First-principles data

triclinic C<sub>2</sub>H<sub>6</sub>AuO<sub>2</sub>PS<sub>2</sub> (space group No. 2)
functional: r²SCAN+rVV10
calculated min. direct gap: 2.70 eV
calculated band gap including spin-orbit coupling: 2.52 eV

orthorhombic YLuO<sub>3</sub> (space group No. 62)
functional: r2SCAN
lutetium 5d occupation number per atom: 1.2
DOS-weighted average of E − E<sub>VBM</sub> over occupied Lu 5d states: -2.71 eV
lutetium 4f occupation number per atom: 14
DOS-weighted average of E − E<sub>VBM</sub> over occupied Lu 4f states: -1.44 eV
yttrium 4d occupation number per atom: 1.2
DOS-weighted average of E − E<sub>VBM</sub> over occupied Y 4d states: -2.53 eV